Simulation summary

According to rev-vdW-DF2, the loss of one H atom from adsorbed CH$_3$CH$_2$CH$_2$ to the Hf/N-terminated HfN(100) surface, leaving CH$_3$CHCH$_2$* and H* (remark: not checked against measurements) has a reaction energy relative to isolated adsorbed species, without coadsorbate interactions of 0.34 eV.

According to r²SCAN+rVV10//rev-vdW-DF2, the H-transfer step from adsorbed CH$_3$CHO to the Pt(111) surface, CH$_3$CHO* → CH$_3$CO* + H* (remark: not checked against measurements) has a reaction energy relative to isolated adsorbed species, without coadsorbate interactions of -0.94 eV.

At the optB88-vdW//rev-vdW-DF2 level, the surface reaction MoI* + H* → Mo* + HI* on the Si-terminated Mo$_5$Si$_3$(110) surface (remark: this method puts whole depositions too far uphill) shows a reaction energy relative to isolated adsorbed species, without coadsorbate interactions of 2.62 eV.

At the r²SCAN+rVV10 level, the etch step F(g) → F (on its neighbour Si), with the surface's Si-Si parted (the first reaction of F• near the C-Si back bond of (*Si)2CF2; once the site has reacted with 1 F2; C in place of the reacting Si atom) on Si(100)(2×1)-F, one F atop each dimer atom (1.18 nm² supercell) (remark: not checked against measurements; the path was followed in a higher electronic state) shows a reaction energy relative to the separated reactants of -3.35 eV.

At the optB88-vdW//rev-vdW-DF2 level, the reaction HI* + O* → OH* + I* on Mo(110) precovered with 10.7 O per nm² (1.12 nm² cell) (remark: not checked against measurements; the layer has a lower arrangement that the search missed) shows a reaction energy relative to isolated adsorbed species, without coadsorbate interactions of -1.21 eV.

At the RPBE//rev-vdW-DF2 level, Ta(CH$_3$)$_2$(NH)Cl* decomposition to Ta(CH$_3$)(NH)Cl* and CH$_3$* over the N-terminated (10$\bar{1}$1) facet of epsilon-TaN (remark: this method puts whole depositions too far uphill) shows a reaction energy relative to isolated adsorbed species, without coadsorbate interactions of -0.61 eV.

According to RPBE//rev-vdW-DF2, the reaction cyclo[CH2CH2CH2CH2CH2CH2CH2CH]* → cyclo[CH2CH2CH2CH2CH2CH2CHCH]* + H* on Ir(100) (remark: not checked against measurements) has a reaction energy relative to isolated adsorbed species, without coadsorbate interactions of -0.53 eV.

According to r²SCAN+rVV10//rev-vdW-DF2, CH$_2$CHNCH* → CHCHNCH* + H* on the Al-terminated NiAl(100) surface (remark: not checked against measurements) has a reaction energy relative to isolated adsorbed species, without coadsorbate interactions of -0.30 eV.

According to optB88-vdW//rev-vdW-DF2, the F-transfer step from adsorbed AlF$_3$ to the Rh(100) surface, AlF$_3$* → AlF$_2$* + F* (remark: this method puts whole depositions too far uphill) has a reaction energy relative to isolated adsorbed species, without coadsorbate interactions of 0.80 eV.

According to r²SCAN+rVV10//rev-vdW-DF2, the reaction Co(PF3)2* → Co(PF3)* + PF3* on Co/Si-terminated CoSi2(110) (remark: this method puts whole depositions too far uphill) has a reaction energy relative to isolated adsorbed species, without coadsorbate interactions of -1.81 eV.

At the r²SCAN+rVV10//rev-vdW-DF2 level, SiBr$_2$N(CH$_3$)$_2$* → N(CH$_3$)$_2$* + SiBr$_2$* on the Si-terminated HfSi(210) surface (b < c < a) (remark: not checked against measurements; a bond is so stretched that an adsorbate may be little more than its pieces) shows a reaction energy relative to isolated adsorbed species, without coadsorbate interactions of -0.06 eV.

At the optB88-vdW//rev-vdW-DF2 level, SiH$_3$CH$_3$* dissociation into SiH$_2$CH$_3$* and H* on Si-terminated Mo$_3$Si(110) with 8.9 preadsorbed Cl atoms per nm² (supercell area of 1.35 nm²) (remark: not checked against measurements; the layer rearranges into a higher form than its reference, and a lower one may exist) shows a reaction energy relative to isolated adsorbed species, without coadsorbate interactions of 0.70 eV.

At the r²SCAN+rVV10 level, the reaction Si-O + CH3OH → Si-OCH3 + H-O of one molecule with one Si-O bond in La$_2$Si$_2$O$_7$ (amorphous) (at one 1.63 Å bond picked for a low transition state and for a low product, with the attacked Si bonded to 4 O, and the leaving O to 1 Si and 2 La at angles of 100° and 130° to the bond) (remark: this method missed its lab check on reaction energies; a learned potential made the glass; other bonds change too; the search is unsure in glasses with a metal; includes a lasting rearrangement of the glass) shows a ΔE$_r$ with respect to the isolated gas molecule and the empty glass host (exothermic if < 0) of -0.87 eV.

At the r²SCAN+rVV10//rev-vdW-DF2 level, the reaction Al(Me-amd)(C2H5)* → Al(Me-amd)* + C2H5* on Al/Cu-terminated η2-CuAl(001) (axes b < c < a) (Me-amd: N,N'-dimethylacetamidinate) (remark: this method puts whole depositions too far uphill) shows a reaction energy relative to isolated adsorbed species, without coadsorbate interactions of 0.84 eV.

According to RPBE//r²SCAN+rVV10, the etch step *GeBr3 + HBr(g) → *GeBr3-Br + H (on 1 O) (HBr splitting its H-Br bond; once the site has reacted with 3 HBr) on pristine (110) facet of rutile-phase GeO$_2$ (cell area 1.07 nm²) (remark: not checked against measurements; other bonds change too; sensitive to the slab's thickness) has a product energy relative to the separated reactants of -1.49 eV.

According to rev-vdW-DF2, Cl elimination from adsorbed SiHCl$_3$ to adsorbed SiHCl$_2$ on Si-terminated NiSi$_2$(111) already carrying 8.7 Cl/nm² (supercell area of 1.15 nm²) (remark: not checked against measurements; the surface itself rearranges; the layer rearranges into a higher form than its reference, and a lower one may exist; an adsorbed state may be short-lived) has a reaction energy relative to isolated adsorbed species, without coadsorbate interactions of 1.87 eV.